First-principles data

[r2SCAN+rVV10//rev-vdW-DF2] Al(CH3)Br2 adsorbed on Mo(111) (remark: the same calculation in rev-vdW-DF2 missed its lab check): E_ads (negative if bound) = -4.21 eV, formation energy taking Al(s), HBr(g), CH4(g) and H2(g) as the reference states = -5.75 eV
[PBE0-D3(BJ)//ωB97X-D3(BJ)] the gas-phase ligand exchange AlCl3 + SiH3N(CH3)2 → Al(N(CH3)2)Cl2 + SiH3Cl (remark: not checked against measurements): molar reaction enthalpy ΔrH at T = 298 K = 9.8 kJ mol⁻¹
[r²SCAN] amorphous InGaZnO4 of low density (4.75 g/cm³), In atom (neighbours O at 2.07, 2.08, 2.09 and 2.15 Å; nearest metal Ga at 3.12 Å; 2.27 Å from the defect) at an O vacancy (charge +1; the missing O was bonded to 3 In; nearest metals In at 2.0 Å, In at 2.3 Å, In at 2.4 Å, Ga at 3.3 Å and Ga at 3.7 Å) (remark: a learned potential made the glass; this form is never the stable one in HSE06): atomic s spin population ρs in the PAW sphere = 0.018 electrons, p-projected spin density integrated over the atomic PAW sphere = 0.020 electrons, d contribution to the atomic spin moment inside the PAW sphere = 0.011 electrons
[r2SCAN ΔSCF on r2SCAN+rVV10 geometries] amorphous SiO2 after drying, with 1.4 free OH/nm² and exposed, strained Si centers, Al atom (in C5H13AlO; bonded to 2 C and O, and to O of the surface) of reacted AlMe2(OiPr) (inserted into a surface Si-O bond), surface concentration Γ = 0.69 nm⁻² (remark: not checked against measurements; one small patch, and a learned potential made the glass; the surface is metastable, as it has a lower form; other products may be lower): Al 2p3/2 core-level shift relative to Al bonded to O and 2 C in gas-phase AlMe2(OiPr) = -0.38 eV, initial-state part of the Al 2p3/2 shift (relative to Al bonded to O and 2 C in gaseous AlMe2(OiPr)) = 0.43 eV, final-state (screening) part of the Al 2p3/2 shift (relative to Al bonded to O and 2 C in gaseous AlMe2(OiPr)) = -0.81 eV
[optB88-vdW//rev-vdW-DF2] step in which adsorbed CH3C(O)NCH2 and adsorbed O react to give adsorbed CH3C(O)NCH and adsorbed OH on Ni(111) (remark: the same calculation in rev-vdW-DF2 missed its lab check): ΔE‡ from the separately adsorbed reactants = 1.48 eV
[scalar-relativistic r2SCAN] isolated neutral B–Rh atom pair, screened-to-unscreened ratio of the internuclear potential, for the lowest state found (remark: not checked against measurements): interatomic screening function at 0.9 Å separation = 0.0136, interatomic screening function at 1 Å separation = 0.00789, interatomic screening function at 1.1 Å separation = 0.00406, interatomic screening function at 1.2 Å separation = 0.00149, interatomic screening function at 1.3 Å separation = -0.000245, interatomic screening function at 1.4 Å separation = -0.00140
[PBEsol + non-self-consistent spin-orbit coupling on rescaled r2SCAN geometries] tetragonal NbAs (space group I4_1md, No. 109), unsupported 1.18-nm-thick nanosheet with (001) faces, made, thickness: 8 atomic layers, termination: asymmetric (Nb on top), top-side adsorbate: ordered H at 8.3 atoms/nm², temperature: 300 K, transport axis: in-plane <100> with the lower conductance (remark: not checked against measurements; functionals differ widely on its moments): G_ball/W = 4.87 G₀/nm, ballistic electrical conductance divided by cross-section area = 0.323 ×10¹⁵ S/m², area-normalized ballistic conductance relative to bulk = 6.96, σ/σ_bulk (same constant τ) = 4.13
[HSE06 on r2SCAN+rVV10 geometries] La-substituted m-phase ZrO2 (P21/c) with a La cation fraction of 6.25% and a compensating O-vacancy fraction of 1.56%, in-plane lattice fixed to the polar phase's (001) plane at -3% biaxial strain, most stable orientation of this phase, one Zr30La2O63 special quasirandom structure (remark: not checked against measurements): computed bandgap energy (counting any defect levels) = 5.1 eV
[PBE0-D3(BJ)//ωB97X-D3(BJ)] gas-phase ion-pair formation e⁻ + ZrCp2Me → ZrCp2⁺ + CH3⁻ + e⁻ (remark: not checked against measurements): thermodynamic threshold energy at 0 K = 8.10 eV
[ωB97X-D3(BJ)] gaseous GaMe(vinyl)⁺, singlet, cation of: methyl(vinyl)gallium: ZPVE = 2.138 eV
[dielectric-dependent range-separated hybrid r2SCAN] an adatom of H on free-standing monolayer GaTe (remark: the same atoms are lower as another defect; such values missed their lab check): donor level (+/0) above Ev = 1.67 eV, donor level (+/0) below Ec = 1.17 eV, ε(+1/0) − E_vac = -4.42 eV, acceptor level (0/-) above Ev = 2.10 eV, acceptor level (0/-) below Ec = 0.73 eV, ε(0/-1) − E_vac = -3.99 eV
[G0W0 from r2SCAN + r2SCAN relaxation energies] beta-Si3N4, point defect P_Si (remark: an unsure finite-size correction; the host's gap may be too narrow; not converged with the cell's size; not checked against measurements): transition level (-/3-) above Ev = 5.52 eV
[PBE0-D3(BJ)] gas-phase reaction WOF4 + NH3 → WOF3(NH2) + HF (remark: not checked against measurements): ΔH(298 K) of reaction = 51.6 kJ mol⁻¹, reaction entropy at 298 K and 1 bar = 7 J/(mol K)
[r2SCAN+rVV10] SiCl4 on unpassivated GaN(10-10), intact molecule, surface coverage 1.01 nm^-2 (remark: at best metastable, as a reacted form is lower in r2SCAN+rVV10): shortest bond length between an Cl atom of the adsorbate and an Ga atom of the surface = 2.67 Å, largest-magnitude change in Si-Cl bond length on adsorption (signed) = 0.053 Å
[PBE0-D3(BJ)//ωB97X-D3(BJ)] gaseous Nb(NH2)2⁻, triplet, anion of: diamidoniobium (remark: the singlet is spin-contaminated, so the true gap is probably about twice this): electronic energy difference (singlet minus triplet) = 0.29 eV
[HSE] F-decorated O vacancy close to the interface of Si4O5N2 on Si(001), 0.3 Å into the a-Si4O5N2 from interface 1 (remark: one site in one model; not checked against measurements): reaction energy ΔE for passivation with a reservoir of F2 molecules (Fermi level in the middle of the silicon band gap, negative when exothermic) = -3.62 eV, ΔE_pass (from HF, 1/2 H2 released, EF at Si midgap, negative if exothermic) = -0.71 eV